Calculated properties

Crystal & Space group & Case & Functional & Remark & Result & expt. \\
\hline
amorphous oxide with a metal composition of In:Ga:Zn = 3:1:1 & - & Zn atom (bonded to 4 O; 3.29 Å from the defect) at an O vacancy (charge 0; the missing O was bonded to 1 In and 3 Zn; nearest metals In at 1.2 Å, Zn at 2.0 Å, Zn at 2.4 Å, Zn at 2.8 Å and Zn at 3.3 Å) & r²SCAN & such values missed their lab check; a learned potential made the glass & ⁶⁷Zn C_Q -17.8 MHz; asymmetry parameter of the nuclear quadrupole interaction 0.43 & - \\
Os$_2$Al$_3$ & I4/mmm & 0.2 at.% excess Al & RPBE + dilute-defect thermodynamics & the same calculation in r2SCAN missed its lab check on diffusion in compounds; a lower path may exist; uses lower magnetic states in which it wasn't relaxed & apparent c-axis diffusion activation energy at 300 °C, Al antisite–vacancy complex mechanism, formation plus migration 3.25 eV; apparent c-axis diffusion activation energy at 300 °C, Os antisite–vacancy complex mechanism, formation plus migration 7.36 eV; effective diffusion activation energy parallel to c at 300 °C, divacancy mechanism, including formation and migration terms 6.31 eV; effective activation energy of Al interstitial diffusion along the c axis at 300 °C (formation + migration) 6.16 eV; effective activation energy of Os interstitial diffusion along the c axis at 300 °C (formation + migration) 7.81 eV & - \\
free-standing ($\bar{1}$01) slab of monoclinic (P21/c) HfO$_2$ with 16 cation layers & - & bare & PBEsol on r2SCAN+rVV10 geometries & not checked against measurements & surface energy γ (mean of both faces) 1.49 J/m2; relative energy ΔE referenced to monoclinic P21/c bulk 202.1 meV per cation; abs(E$_{vac}$(top face) − E$_{vac}$(bottom face)) 0.00 eV & - \\
N dopant at the O site of amorphous Ga-Zn-O with cation ratio Ga:Zn = 2:1 & - & at an O site originally bonded to Ga at 1.94 Å, Zn at 1.97 Å, Zn at 1.98 Å, Ga at 2.13 Å, Fermi level at the conduction band minimum, against ½N2 and ½O2 & r²SCAN & a learned potential made the glass; not checked against measurements, and a related check on crystals missed; one site in one model & E$_{form}$, charge state +1 6.31 eV; E$_{form}$, charge state -1 3.07 eV & - \\
gaseous CrI3 & - & name: chromium triiodide & ωB97X-D3(BJ) & - & Hirshfeld atomic charge of Cr 0.34 e; charge on each iodine atom by Hirshfeld partitioning -0.11 e; Hirshfeld ρ$_s$(Cr) 3.24; spin population (Hirshfeld) of each iodine atom -0.08 & - \\
single Au adatom on free-standing monolayer h-BN containing a B monovacancy with its 3 edge atoms substituted by O & - & - & rev-vdW-DF2 on r2SCAN+rVV10 geometries & the same calculation in r2SCAN+rVV10 missed its lab check & depth of the deepest binding site below the free-atom energy (positive if bound) 0.37 eV; ΔE$_{TS}$ for atom permeation, referenced to the gas-phase atom 2.89 eV; energy of the most strongly bound site measured from the adatom state on the pristine sheet 0.00 eV; energy relative to an adatom on the pristine sheet at the transition state for passing through 3.26 eV & - \\
anatase TiO2 with 1 Al for Ti and 1 Ta for Ti in 8 formula units & - & lowest arrangement found, stress-free, space group P-42m, the ideal anatase cell's axes a ≤ b, single domain at 0 K and fixed strain & r2SCAN+rVV10 with PBEsol's Born charges and ε∞ & this method missed its lab check & isotropic average of the static dielectric tensor 36.4; static relative permittivity along the a axis 43.1; static permittivity in the b direction 43.1; static ε$_r$ along c 22.9 & - \\
GaN & - & $\mathrm{Hg_{Ga}}$, in its lowest form at each charge & HSE & not checked against measurements & transition level ε(0/1−) measured from the VBM 0.75 eV; shift per unit pressure of the (0/-1) defect level measured from the valence band edge, E$_T$ − E$_V$ 0 meV/GPa; ∂(E$_{CBM}$ − ε(0/-1))/∂P 38 meV/GPa & GaN (wurtzite, P63mc): defect level above the valence band = 0.41 eV (for Hg, acceptor, Ga site) \\
*MoO$_2$Cl$_2$ + *H → *MoO$_2$Cl + *HCl over Mo/N-terminated β-phase Mo$_2$N(001) & - & - & rev-vdW-DF2 & this method puts whole depositions too far uphill & reaction energy for separately adsorbed reactants and products 2.33 eV & - \\
β-Si$_3$N$_4$(0001) with surface densities of 6.0 nm⁻² for NH$_2$ and 6.0 nm⁻² for NH & - & band of the Si-H stretch of SiH3 bonded to N (2 modes per cell) at the reacting site after the step N-H* + SiH3(NiPr2) → N-SiH3* + HNiPr2, 1.5 nm² cell & rev-vdW-DF2 & such values missed their lab check in r2SCAN+rVV10; the product may have lower forms & mean harmonic wavenumber weighted by IR intensity 2120 cm-1 & - \\
gas-phase reaction GaH2(OiPr) → GaH(OiPr) + H & - & - & CCSD(T)//PBE0-D3(BJ) & not checked against measurements & bond dissociation enthalpy at 298 K 339.1 kJ mol⁻¹ & - \\
zinc blende GaN with Zn on 16.7% of the cation sites and Ta on 8.33% of the cation sites & - & stress-free, one quasi-random Ga36Zn8Ta4N48 cell & r²SCAN & not checked against measurements & energy relative to the wurtzite phase 61.6 meV per formula unit & - \\
H$_2$_ads → 2 H_ads on Ru(0001) (CO precoverage = 9.8 nm⁻²) & - & 1.02 nm² cell & optB88-vdW//rev-vdW-DF2 & the same calculation in rev-vdW-DF2 missed its lab check on clean surfaces' barriers & intrinsic activation energy of the surface step, from the adsorbed reactant 0.12 eV; E$_a$ of the reverse step, with the products adsorbed apart as the reference 0.72 eV; TS energy vs. gas-phase reactant -0.20 eV; difference in gas-referenced transition-state energy between the covered and clean surfaces (covered − clean) 0.19 eV & - \\
freestanding (101)-oriented tetragonal ZrO$_2$ (P42/nmc) thin film with a thickness of 5 cation layers & - & indexed on a 3.6 × 3.6 × 5.2 Å cell, with 1 × (O replaced by 2 F) on each face per 45 Å² cell & PBEsol on r2SCAN+rVV10 geometries & not checked against measurements & surface energy γ (mean of both faces, relative to the crystal and free HF and H2O at 0 K) 0.36 J/m2; energy above the monoclinic bulk (space group P21/c), with HF and H$_2$O referenced to the free molecules at 0 K 182.2 meV per cation; relative energy of the parent bulk polymorph, referenced to bulk monoclinic P21/c 78.7 meV per cation; ΔE$_{rxn}$ per O exchanged for 2 F (clean-slab reference, HF consumed, H$_2$O formed, negative if favored) -2.345 eV; abs(E$_{vac}$(top face) − E$_{vac}$(bottom face)) 0.00 eV & - \\
isolated Al adatom at the A step of stepped Cu(111) (square microfacet) & - & - & r2SCAN+rVV10 & - & d$_{NN}$(Cu) at the step foot 2.45 Å; atoms-in-molecules (Bader) charge at the step foot 1.08 e; Hirshfeld local magnetic moment magnitude at the bottom of the step 0.00 μ_B & - \\
Zn + Ge system (two neutral atoms in free space) & - & lowest electronic state found & scalar-relativistic r2SCAN & - & E$_{HOMO}$ at R = 0.6 Å -7.20 eV; E$_{HOMO}$ at R = 0.7 Å -7.14 eV; E$_{HOMO}$ at R = 0.8 Å -7.57 eV; E$_{HOMO}$ at R = 0.9 Å -5.89 eV; E$_{HOMO}$ at R = 1 Å -5.45 eV; E$_{HOMO}$ at R = 1.1 Å -5.52 eV & - \\
electron-induced heterolysis TaCl$_4$(NH$_2$) → TaCl$_4$⁺ + NH$_2$⁻ in the gas phase & - & - & r2SCAN-D4//ωB97X-D3(BJ) & not checked against measurements & thermochemical threshold at 0 K 10.09 eV & - \\
Si(100)-(2×1):Cl with one Cl on each dimer atom & - & etch step (*Si)2(*SiCl)Si• + CH3Cl(g) → (*Si)2(*SiCl)SiCl + CH3(g) (the dangling bond taking Cl from CH3Cl), 1.18 nm² cell & transition-state theory on RPBE//r2SCAN+rVV10 & r2SCAN+rVV10 missed its lab check on barriers; semilocal DFT tends to lower or remove radicals' barriers & base-10 logarithm of the forward rate per unoccupied site in s⁻¹, from the gas at 1 Torr, 25 °C -4.7; base-10 logarithm of the forward rate per unoccupied site in s⁻¹, from the gas at 1 Torr, 250 °C -1.5; base-10 logarithm of the forward rate per unoccupied site in s⁻¹, from the gas at 1 Torr, 600 °C 0.5 & - \\
F/Ge(100), coverage 1.6 F nm⁻², adsorbed on the clean p(2×2) buckled-dimer reconstruction & - & removal of one surface atom as GeF(g), 1.28 nm² cell & r2SCAN+rVV10 & not checked against measurements; an upper bound & energy of removal at the most favourable site found, using surface ligands where any are needed 4.34 eV & - \\
As + Mo system (two neutral atoms in free space) & - & lowest electronic state found, head-on collision, by centre-of-mass energy & scalar-relativistic Hartree-Fock & not checked against measurements & turning-point distance for a collision energy of 1 eV 2.104 Å; turning-point distance for a collision energy of 3 eV 1.933 Å; turning-point distance for a collision energy of 10 eV 1.674 Å; turning-point distance for a collision energy of 30 eV 1.417 Å; turning-point distance for a collision energy of 100 eV 1.125 Å; turning-point distance for a collision energy of 300 eV 0.863 Å & - \\
rhombohedral InSe & - & $\mathrm{As_{Se}}$, on the 3a site with 3 In neighbours at a mean 2.65 Å, in the growth that favours it most, with chemical potentials relative to the elements of -0.14 eV for As and -0.73 eV for Se & r2SCAN+rVV10 with HSE06 band edges & not checked against measurements & defect formation energy of the 0 charge state for E$_F$ at the valence band edge 1.35 eV; defect formation energy of the -1 charge state for E$_F$ at the valence band edge 1.40 eV; ΔH$_f$ (E$_F$ = E$_{VBM}$ + E$_g$/2) 0.82 eV & - \\
amorphous phase of InGaZnO$_4$ (3 K/ps quench) & - & O atom (bonded to 1 In, 1 Ga and 2 Zn; 3.88 Å from the defect) at interstitial H (charge +1; as a hydroxyl; nearest metals Zn at 2.4 Å, Zn at 2.5 Å, In at 2.7 Å, Ga at 2.7 Å and Zn at 2.8 Å) & LAK on r2SCAN geometries & such values missed their lab check; a learned potential made the glass; includes a lasting rearrangement of the glass & ¹⁷O QCC (C_Q) 1.71 MHz & - \\
aqueous-phase ligand exchange [Zn(C$_2$H$_4$NO$_2$)(H$_2$O)$_4$]⁺ + C$_2$H$_4$NO$_2$⁻ → [Zn(C$_2$H$_4$NO$_2$)$_2$(H$_2$O)$_2$] + 2 H$_2$O & - & ligand, in any protonation state: glycinate & ωB97M-V/C-PCM//B3LYP-D4 with no outer waters & the same calculation in ωB97M-V/SMD missed its lab check & common logarithm of the equilibrium binding constant at 25 °C 14.3 & - \\
C on O's site with added F near the interface of amorphous SiO2 on amorphous InGaZnO4 (model 2) & - & 4.0 Å into the amorphous InGaZnO4 from interface 1 & r²SCAN & one site in one model; includes a wider rearrangement of the stack; an unsure charge correction; not checked against measurements & fluorine binding energy (positive when bound, relative to the free atom) for a charge-conserving reaction at q = +3 7.13 eV; binding energy E$_b$ referenced to an isolated F atom, positive for a bound state, for the Fermi level at the valence band maximum of amorphous InGaZnO$_4$ 3.52 eV; F binding energy with E$_F$ at midgap of a-InGaZnO$_4$ (free-atom reference, positive = bound) 4.27 eV; E$_b$(F) at E$_F$ = E$_C$ of a-InGaZnO$_4$ (vs. free F atom, E$_b$ > 0 means bound) 5.03 eV & - \\